Simulation summary

compound & system & method & remark & result \\
\hline
Ge–O bond-breaking reaction between HF$_2$⁻ and GeF$_3$-OSi(OH)$_3$ (germanium silicate in the cluster approximation) under aqueous conditions & 3 added explicit waters, c(etchant) = 1 mol/L, along the associative path & r2SCAN-D4/SMD//B3LYP-D4 & this method missed its lab check & activation free energy at 25 °C (largest rise from the reactants or any earlier minimum) 40.0 kJ mol⁻¹; log10 of the reaction rate per bond in 1/s from the Eyring equation at 25 °C with 1 M etchant 5.8 \\
the aqueous cleavage of the B-O bond of B(OH)2-OSi(OH)3 (a cluster model of borosilicate glass) by HF & 4 further explicit waters, etchant at 1 mol/L, associative path & PBE0-D3(BJ)/SMD//B3LYP-D4 & this method missed its lab check & activation free energy at 25 °C (largest rise from the reactants or any earlier minimum) 48.2 kJ mol⁻¹; log10 of the reaction rate per bond in 1/s from the Eyring equation at 25 °C with 1 M etchant 4.4 \\
oxidation of the Si-Si bond in the silicon cluster model Si(SiH$_3$)(OH)$_2$-SiH$_3$ by H$_2$SO$_5$ in aqueous solution & one-step oxidation by 1 molar preassociated etchant with 3 added explicit waters & ωB97M-V/C-PCM//B3LYP-D4 & this method missed its lab check & activation free energy at 25 °C (largest rise from the reactants or any earlier minimum) 97.1 kJ mol⁻¹; log₁₀(k$_{TST}$/s⁻¹) per bond (25 °C, [preassociated etchant] = 1 M) -4.2 \\
aqueous cleavage of the Ge-Ge bond of Ge(GeH$_3$)$_2$(OH)-GeH$_3$ (a cluster model of germanium) by acid hydrolysis with H$_3$O⁺ & adduct-free direct pathway, 1 M etchant, 3 added explicit waters & ωB97M-V/SMD//B3LYP-D4 & this method missed its lab check; probably too high, as the hydronium must stay beside the bond; ωB97M-V's barriers for Ge and SiGe are far above those from measured etch rates & activation free energy at 25 °C (largest rise from the reactants or any earlier minimum) 163.7 kJ mol⁻¹; log10 of the reaction rate per bond in 1/s from the Eyring equation at 25 °C with 1 M etchant -15.9; log k$_2$ (Eyring, per bond, k$_2$ in M⁻¹ s⁻¹, 25 °C, infinite dilution) -15.9 \\
the aqueous cleavage of the Si-Si bond of Si(OH)3-SiH2CH3 (a cluster model of carbon-doped silicon) by F⁻ & 3 further explicit waters, etchant at 1 mol/L, associative path & LC-ωPBE-D3(BJ)/SMD//B3LYP-D4 & this method missed its lab check & activation free energy at 25 °C (largest rise from the reactants or any earlier minimum) 99.3 kJ mol⁻¹; log10 of the reaction rate per bond in 1/s from the Eyring equation at 25 °C with 1 M etchant -4.6 \\
cleavage of the Si–N bond by aqueous F⁻ in the SiF$_3$-NHCH$_3$ cluster model of SiCN & extra explicit waters: 3, etchant: 1 M, mechanism: associative, path: alternative to the lowest found & ωB97M-V/C-PCM//B3LYP-D4 & this method missed its lab check; ωB97M-V's Si-N barriers are far below those from measured etch rates & activation free energy at 25 °C (largest rise from the reactants or any earlier minimum) 40.2 kJ mol⁻¹ \\
oxidation of the Si-Si bond in the silicon cluster model Si(SiH$_3$)(OH)$_2$-SiH$_3$ by H$_2$O$_2$ in aqueous solution & 4 additional explicit water molecules, 1 M etchant, stepwise oxidation, alternative to the lowest pathway found & LC-ωPBE-D3(BJ)/SMD//B3LYP-D4 & this method missed its lab check & activation free energy at 25 °C (largest rise from the reactants or any earlier minimum) 124.0 kJ mol⁻¹ \\
the aqueous cleavage of the Si-Ge bond of SiH2(OH)-GeH3 (a cluster model of SiGe) by acid hydrolysis with H3O⁺ & 3 further explicit waters, etchant at 1 mol/L, direct path with no adduct & r2SCAN-D4/SMD//B3LYP-D4 & this method missed its lab check; probably too high, as the hydronium must stay beside the bond; ωB97M-V's barriers for Ge and SiGe are far above those from measured etch rates & activation free energy at 25 °C (largest rise from the reactants or any earlier minimum) 126.3 kJ mol⁻¹; log10 of the reaction rate per bond in 1/s from the Eyring equation at 25 °C with 1 M etchant -9.3 \\
Si-Ge oxidation reaction of SiF$_3$-Ge(SiH$_3$)$_3$ (a molecular model of SiGe) with aqueous peroxyacetic acid & reactants plus 3 explicit H2O, etchant conc. 1 M, multistep oxidative route & LC-ωPBE-D3(BJ)/SMD//B3LYP-D4 & this method missed its lab check; ωB97M-V's barriers for Ge and SiGe are far above those from measured etch rates & activation free energy at 25 °C (largest rise from the reactants or any earlier minimum) 51.9 kJ mol⁻¹; log10 of the reaction rate per bond in 1/s from the Eyring equation at 25 °C with 1 M etchant 3.7 \\
reaction Si(SiH$_3$)F$_2$-SiH$_3$ + OH⁻ (Si-Si cleavage, aqueous, Si cluster model) & 2 added explicit waters, c(etchant) = 1 mol/L, along the associative path & r2SCAN-D4/SMD//B3LYP-D4 & this method missed its lab check & activation free energy at 25 °C (largest rise from the reactants or any earlier minimum) 40.6 kJ mol⁻¹; log10 of the reaction rate per bond in 1/s from the Eyring equation at 25 °C with 1 M etchant 5.7 \\
oxidation of the Si-Si bond in the silicon cluster model Si(OH)$_3$-SiH(SiH$_3$)$_2$ by H$_2$O$_2$ in aqueous solution & 3 additional explicit water molecules, 1 M etchant, stepwise oxidation, alternative to the lowest pathway found & ωB97M-V/C-PCM//B3LYP-D4 & this method missed its lab check & activation free energy at 25 °C (largest rise from the reactants or any earlier minimum) 114.4 kJ mol⁻¹ \\
aqueous cleavage of the Sn-O bond of Sn(OH)3-OIn(OH)2(H2O) (a cluster model of an oxide of In, Ga, Zn or Sn, such as IGZO or ITO) by F⁻ & with 3 extra explicit water molecules and 1 M etchant, route where the new group first attaches to the metal & PBE0-D3(BJ)/SMD//B3LYP-D4 & this method missed its lab check; the metal has fewer neighbors than in many solids, so may react far more easily than its film; the metal may hold too few waters; ωB97M-V's barriers on metals are below measured ones; forms with a further bridge, which can be much lower, were left out & activation free energy at 25 °C (largest rise from the reactants or any earlier minimum) 44.4 kJ mol⁻¹; log10 of the reaction rate per bond in 1/s from the Eyring equation at 25 °C with 1 M etchant 5.0 \\
the aqueous cleavage of the Sc-O bond of Sc(OH)F(H2O)-OSc(OH)2(H2O) (a cluster model of Sc2O3) by H2O2 (keeping its O-O bond) & 3 further explicit waters, etchant at 1 mol/L, an alternative to the lowest path found, a path on which the metal first binds the new group & ωB97M-V/SMD//B3LYP-D4 & this method missed its lab check; a structure keeps a stray imaginary mode; the metal has fewer neighbors than in many solids, so may react far more easily than its film; the metal may hold too few waters; ωB97M-V's barriers on metals are below measured ones; forms with a further bridge, which can be much lower, were left out & activation free energy at 25 °C (largest rise from the reactants or any earlier minimum) 48.5 kJ mol⁻¹ \\
the aqueous oxidation of the Ge-Ge bond of Ge(OH)3-GeH3 (a cluster model of germanium) by H2O2 with HCl & 3 further explicit waters, etchant at 1 mol/L, its parts already together, multistep oxidation & PBE0-D3(BJ)/SMD//B3LYP-D4 & this method missed its lab check; a lower path may exist; ωB97M-V's barriers for Ge and SiGe are far above those from measured etch rates & activation free energy at 25 °C (largest rise from the reactants or any earlier minimum) 112.5 kJ mol⁻¹; log₁₀(k$_{TST}$/s⁻¹) per bond (25 °C, [preassociated etchant] = 1 M) -6.9 \\
wet-etch step hydrolysing the Ge-H bond of Ge(GeH$_3$)$_3$-H (Ge cluster model) with water and assisting NH$_3$ & adduct-free direct pathway, 1 M etchant, 3 added explicit waters & LC-ωPBE-D3(BJ)/SMD//B3LYP-D4 & this method missed its lab check; ωB97M-V's barriers for Ge and SiGe are far above those from measured etch rates & activation free energy at 25 °C (largest rise from the reactants or any earlier minimum) 146.9 kJ mol⁻¹; log10 of the reaction rate per bond in 1/s from the Eyring equation at 25 °C with 1 M etchant -13.0 \\
breaking by water, helped by NH$_3$, of the Si-Si bond of an edge SiH(OH)-Si on a ten-atom silicon cage capped with H (a (100)-face cluster model of silicon), in aqueous solution & extra explicit waters: 3, etchant: 1 M, mechanism: associative, path: alternative to the lowest found & r2SCAN-D4/SMD//B3LYP-D4 & this method missed its lab check; the vibrations don't confirm a saddle & activation free energy at 25 °C (largest rise from the reactants or any earlier minimum) 52.8 kJ mol⁻¹ \\